First-principles data

Q: What does r²SCAN give for a Ga atom (bonded to 4 O; 3.87 Å from the defect) at interstitial H (charge -1; as H on metal; nearest metals Ga at 1.7 Å, Zn at 1.7 Å, Zn at 3.4 Å, In at 3.6 Å and Zn at 3.6 Å) in InGaZnO4 in a low-density amorphous state at 4.75 g/cm³ (remark: not checked against measurements; a learned potential made the glass; usually not the lowest form at this charge; without the cell's charged background, about 0.2 eV higher per unit of positive charge; with the core hole its sign may differ)?
A: The initial-state Ga 1s core-level shift (CLS) from the mean Ga binding energy in the defect-free film is 0.02 eV and the initial-state Ga 1s core-level binding energy shift relative to the same atom in the defect-free structure is -0.27 eV.

Task: estimate the r2SCAN+rVV10//rev-vdW-DF2 result for MoO2Cl2 adsorbed on Mo(110) precovered with 5.3 H per nm² (1.12 nm² cell) (remark: the same calculation in rev-vdW-DF2 missed its lab check on clean surfaces; it may split as it lands).
Answer: adsorption energy, with more negative values meaning stronger binding -5.44 eV and weakening of adsorption relative to the clean surface (positive if weaker) 0.13 eV

Q: What does LAK on r2SCAN geometries give for an O atom (bonded to 2 In and 2 Ga; to 2 In and 1 Ga without the defect; 2.46 Å from the defect) at an O vacancy holding one H (charge -1; as H on metal; the missing O was bonded to 1 In and 2 Ga; nearest metals Ga at 1.7 Å, Ga at 1.9 Å, In at 2.0 Å, In at 3.2 Å and Ga at 3.2 Å) in amorphous indium gallium oxide with an atomic In:Ga ratio of 3:1 (remark: such values missed their lab check; a learned potential made the glass; it may ionize in a larger cell; metals trap two of the electrons, and in HSE06 such forms are almost never as stable as charge +1)?
A: The NQCC C_Q for ¹⁷O is -2.59 MHz.

Task: estimate the B2GP-PLYP-D3(BJ)//ωB97X-D3(BJ) result for gaseous W(OMe)3 (name: trimethoxotungsten) (remark: not checked against measurements; spin-contaminated).
Answer: EA (adiabatic) 0.18 eV and anion vertical electron detachment energy (VEDE) 0.59 eV

Task: estimate the rev-vdW-DF2 result for CH3OH adsorbed on N/Ti-terminated TiN(100).
Answer: shortest O-Ti distance (adsorbate O, surface Ti) 2.27 Å, d(C–H) in the adsorbate 1.10 Å, d(C–O) in the adsorbate 1.44 Å and d(O–H) in the adsorbate 0.98 Å

Q: What does a mean-field microkinetic model on RPBE//rev-vdW-DF2 (worse than guessing on published processes) give for thermal ALD of Ni2Si on Ni-terminated δ-Ni2Si(100) (axes b < a < c) from NiCp(NO), then SiCl4, then H2 (doses: 10 Pa for 2 s then 100 Pa for 10 s then 100 Pa for 10 s, with 5 s purges) (remark: this model missed its lab check; the precursor already loosens a ligand as it lands; the model has no sink for the precursor's carbon, so any that stays limits growth; self-limited growth, off the film's composition)?
A: The net GPC (Ni, 300 °C) is 3.3 atoms/nm², the net GPC (Si, 300 °C) is 0.00 atoms/nm², the net GPC (Ni, 400 °C) is 2.7 atoms/nm² and the net GPC (Si, 400 °C) is 0.034 atoms/nm².

Q: What does r2SCAN+rVV10 give for a free-standing (011) film of 7 cation layers cut from polar orthorhombic (Pca21) ZrO2 (polar axis c, bare) (remark: not checked against measurements; it may have no barrier to the lower form; only metastable)?
A: The mean nearest-neighbor cation–anion distance in cation layer 7 from the polarization's positive face is 2.093 Å.

Task: estimate the transition-state theory on ωB97M-V//r2SCAN+rVV10 result for the reaction HfI4 → HfI3* + I* on amorphous Ta2O5 with 4.7 OH per nm² (1.27 nm² cell, gas at 10 Pa) (remark: r2SCAN+rVV10 missed its lab check on sticking probabilities; a lower path may exist; includes a surface proton's move; one patch of a glass that a learned potential made; the product can fall back, so it assumes a further step that takes 1 s; the saddle covers only part of the step; the slab has a lower form; with estimated vibrations).
Answer: log10 of the site-normalized net reaction rate in s⁻¹ at 150 °C, with competing channels neglected -5.5, log10 of the site-normalized net reaction rate in s⁻¹ at 250 °C, with competing channels neglected -4.8, log10 of the site-normalized net reaction rate in s⁻¹ at 350 °C, with competing channels neglected -4.2 and log10 of the site-normalized net reaction rate in s⁻¹ at 450 °C, with competing channels neglected -3.9

Task: estimate the r2SCAN+rVV10 result for one Rh atom on a free-standing trigonal-prismatic (1H) MoS2 monolayer missing one S atom from its upper face (adsorbed from below) (remark: this method missed its lab check).
Answer: signed height from the midplane of the layer, positive above -2.72 Å

Task: estimate the DD-RSH-CAM result for the point defect Ir_Ga in GaN.
Answer: ZPL of the conduction-band-to-defect transition (initial charge state +2) 1.96 eV, dFC (electron capture, initial charge state +2) 0.66 eV, avg. phonon energy (e⁻ capture at q = +2) 81 meV, Huang–Rhys factor (lower bound) for electron capture in the +2 charge state 8.2, classical activation energy for non-radiative electron capture by a centre of charge +2 0.63 eV and peak photon energy emitted if electron capture by the +2 charge state is radiative 1.30 eV

Q: What does LAK + defect scattering theory give for the point defect Ca_i in Al2Ca (Fd-3m) (forcing a single Al atom off its regular site) (remark: not checked against measurements; less reliable, as a host atom has left its site)?
A: The residual resistivity per atomic percent in the dilute limit is 26.3 μΩ cm per at.%.

Q: What does rev-vdW-DF2 give for the Hf_Ti defect 4.0 Å beneath the Al-terminated (110) surface of Al3Ti (remark: run without spin, though it may be magnetic)?
A: The perpendicular height of hafnium measured from the outermost atoms of the clean surface is -3.98 Å, the Hf displacement from the ideal lattice site is 0.04 Å, the distance from the hafnium atom to its nearest aluminum neighbor is 2.76 Å, the net Bader charge of Hf is 0.58 e and the greatest distance moved by a host atom is 0.11 Å.

Q: What does HSE06 on r2SCAN geometries give for an O atom (bonded to 3 Ga; 2.80 Å from the defect) at an O vacancy (charge 0; the missing O was bonded to 3 Ga; nearest metals Ga at 1.5 Å, Ga at 1.7 Å, Ga at 2.2 Å, Ga at 3.3 Å and Ga at 3.5 Å) in Ga2O3 in the amorphous state (remark: such values missed their lab check; a learned potential made the glass)?
A: The NQCC C_Q for ¹⁷O is 5.84 MHz.

Task: estimate the r²SCAN result for an O vacancy in amorphous In-Ga-Zn oxide (In:Ga:Zn = 1:3:6) (mean over O sites bonded to 1 In + 2 Ga) (remark: a learned potential made the glass; not checked against measurements).
Answer: energy relative to the mean O site, charge state +2 0.43 eV

Task: estimate the r2SCAN + transition-state theory with r2SCAN vibrations result for CaSi2 (R-3m) (0.2 at.% excess Ca) (remark: this method missed its lab check on diffusion in compounds; a lower path may exist).
Answer: Arrhenius activation energy of the c-axis mass-transport diffusion coefficient of complete formula units (not a tracer coefficient) at 300 °C 5.50 eV, log10 of the mass-transport (not tracer) diffusion coefficient of whole formula units in cm²/s at 100 °C along the c axis -72.6, log10 of the mass-transport (not tracer) diffusion coefficient of whole formula units in cm²/s at 300 °C along the c axis -46.7, log10 of the mass-transport (not tracer) diffusion coefficient of whole formula units in cm²/s at 400 °C along the c axis -39.5, frequency factor D0 for net mass transport of complete formula units along [001], not tracer diffusion 50 cm²/s and diffusional activation volume, net transport of stoichiometric formula units rather than tracer, c direction 0.48 atomic volumes

Task: estimate the LAK + Boltzmann transport result for fcc Cu(100) coated with a thin Ru film made by melt-and-quench (30 atoms/nm² layer, averaged over 2 samples, 102 Å² surface cell) (remark: the same calculation in r2SCAN missed its lab check; a learned potential made the layer; so thin a layer can crystallize, which makes the result depend on the cell).
Answer: degree of diffuse electron scattering, 1 - p (0 when purely specular) 0.924 and (ρ − ρ_bulk)·d per surface of a thick film 10.54 μΩ cm nm

Q: What does B3LYP-D4/C-PCM give for aqueous-phase Si(NH2)3-NHSi(CH3)3 (starting species, no attack yet on the dash-marked bond)?
A: The Si–N_LG distance (LG: leaving group) is 1.723 Å.

Q: What does r²SCAN give for a Zn atom (bonded to 5 O; 3.51 Å from the defect) at an O vacancy holding one H (charge -1; as H on metal; the missing O was bonded to 3 In and 1 Zn; nearest metals Zn at 1.9 Å, In at 2.2 Å, In at 2.2 Å, In at 2.8 Å and Zn at 3.5 Å) in amorphous In-Ga-Zn oxide (In:Ga:Zn = 2:1:1) (remark: such values missed their lab check; a learned potential made the glass; it may ionize in a larger cell; metals trap two of the electrons, and in HSE06 such forms are almost never as stable as charge +1)?
A: The QCC C_Q for Zn-67 is -12.2 MHz and the electric field gradient asymmetry parameter is 0.45.

Q: What does HISS give for O_i in a-In-Ga-O (In:Ga = 2:1) (at a site where it rests at charge 0 as a peroxide ion, with O bonded to In at 2.18 Å, In at 2.23 Å, In at 2.26 Å, and O bonded to In at 2.17 Å, In at 2.43 Å, In at 2.56 Å, Fermi level at the conduction band minimum, against ½O2) (remark: a learned potential made the glass; not checked against measurements, and a related check on crystals missed; a single hole may be bound too weakly; one site in one model)?
A: The ΔEf (charge -1) is 0.36 eV.

Q: What does PBEsol give for the band of the antisymmetric deformation of CH3 bonded to Si (mixed with the antisymmetric deformation of CH3 bonded to N; 6 modes per cell) at the reacting site after the step SiMe3(NMe2) → SiMe3* + NMe2* on clean alpha-Al2O3 (0001) (1.4 nm² supercell) (remark: not checked against measurements; the product may have lower forms)?
A: The out-of-plane IR intensity per cell is 13 km/mol.

Q: What does r²SCAN give for O vacancy in amorphous In–Ga–Zn–O with a cation ratio In:Ga:Zn of 10:1:1 (averaged over O sites with 2 In + 1 Ga neighbours) (remark: a learned potential made the glass; not checked against measurements)?
A: The energy relative to the mean O site, charge state +2 is 0.07 eV.

Task: estimate the detailed balance with unit sticking on optB88-vdW//rev-vdW-DF2 result for CH2CCHCCH on the Al/Rh-terminated (110) surface of RhAl (remark: the same calculation in rev-vdW-DF2 missed its lab check on binding energies).
Answer: desorption rate constant at 200 °C, log10(k/s⁻¹) -12.5, desorption rate constant at 300 °C, log10(k/s⁻¹) -6.8 and desorption rate constant at 400 °C, log10(k/s⁻¹) -2.9

Task: estimate the ωB97M-V//ωB97X-D3(BJ) result for gaseous Si(nPr)Cl3 (name: trichloro(propyl)silane).
Answer: ΔE for cation relaxation from the neutral equilibrium structure -0.85 eV

Q: What does rev-vdW-DF2 give for the reaction Ta(CH3)3Cl2* + SiCl3* → Ta(CH3)3Cl* + SiCl4* on Si-terminated TaSi2(10-12) (remark: this method missed its lab check)?
A: The Ea relative to separately adsorbed reactants is 1.69 eV.

Task: estimate the harmonic transition-state theory on r2SCAN+rVV10//rev-vdW-DF2 result for dissociation of adsorbed H2 into 2 adsorbed H atoms on Ir(111) at a Si precoverage of 16.5 nm⁻² (1.03 nm² surface supercell) (remark: the same calculation in rev-vdW-DF2 missed its lab check on clean surfaces' barriers; the layer has a lower arrangement that the search missed; the layer is metastable).
Answer: log10 of the reverse rate constant in s⁻¹ at 300 °C, per site at unit coverages -4.4 and log10 of the reactive sticking coefficient at 300 °C -7.5

Task: estimate the ωB97M(2) with measured sublimation enthalpies and rev-vdW-DF2's formation energy of the solid result for the reaction Sc(Me-amd)3(g) + 3 [Al(CH3)2Cl]2(g) → Al3Sc(s) + 3 Al(CH3)Cl2(g) + 3 CH3CHNCH3(g) + 9/2 C2H4(g) + 3 HCN(g) + 6 H2(g) (Me-amd: N,N'-dimethylacetamidinate) (remark: the same calculation in ωB97M-V missed its lab check).
Answer: reaction enthalpy at 298 K 16.17 eV

Q: What does scalar-relativistic r2SCAN give for an isolated pair of neutral Cr and Zn atoms (lowest electronic state found, the interaction energy over the bare nuclei's repulsion) (remark: not checked against measurements)?
A: The Coulomb screening factor for atoms 1.2 Å apart is 0.00430, the Coulomb screening factor for atoms 1.3 Å apart is 0.00310, the Coulomb screening factor for atoms 1.4 Å apart is 0.00223, the Coulomb screening factor for atoms 1.5 Å apart is 0.00159, the Coulomb screening factor for atoms 1.6 Å apart is 0.00113 and the Coulomb screening factor for atoms 1.8 Å apart is 0.000529.

Task: estimate the PBEsol on r2SCAN+rVV10 geometries result for Sr2TiO4:La,Sc (RP structure, 1 La_Sr and 1 Sc_Ti per 4 f.u.) (lowest arrangement found, stress-free, space group P1, the ideal Ruddlesden-Popper cell's axes a ≤ b) (remark: not checked against measurements).
Answer: average Born effective charge of O along the a axis -2.81 e, average Born effective charge of O along the b axis -2.84 e and mean Born effective charge Z*cc of O -2.63 e

Task: estimate the r2SCAN+rVV10//rev-vdW-DF2 result for solid Mo(C5H4tBu)2H2 (P-1 molecular crystal with 2 formula units in the primitive unit cell) (remark: the same calculation in rev-vdW-DF2 missed its lab check on differences between like compounds).
Answer: sublimation energy at 0 K without ZPE 125.6 kJ/mol and ΔH_subl at 298 K (est., static energy less 2RT) 120.6 kJ/mol

Task: estimate the r²SCAN result for an In atom (bonded to 5 O and 1 H; to 6 O without the defect; 2.03 Å from the defect) at an O vacancy holding one H (charge +1; as H on metal; the missing O was bonded to 1 In and 2 Ga; nearest metals Ga at 1.7 Å, In at 2.0 Å, Ga at 2.8 Å, Ga at 2.9 Å and Ga at 3.3 Å) in amorphous In-Ga-Zn oxide (In:Ga:Zn = 2:3:1) (remark: such values missed their lab check, which had only other elements; a learned potential made the glass).
Answer: ¹¹⁵In quadrupolar coupling constant C_Q 302 MHz and electric field gradient asymmetry parameter 0.22

Q: What does ωB97M-V//ωB97X-D3(BJ) give for the gas-phase reaction SiHFCl⁻ → SiHCl + F⁻ (remark: not checked against measurements)?
A: The fragmentation energy at 0 K is 3.80 eV.

Q: What does r²SCAN give for a Zn atom (neighbours O at 2.02, 2.07, 2.08, 2.13, 2.19 and 2.33 Å; nearest metal Ga at 2.87 Å) in amorphous In-Ga-Zn oxide (In:Ga:Zn = 1:3:2) (defect-free, quenched sample 2) (remark: not checked against measurements; a learned potential made the glass)?
A: The initial-state Zn 1s core-level shift (CLS) from the mean Zn binding energy in the defect-free film is -0.47 eV.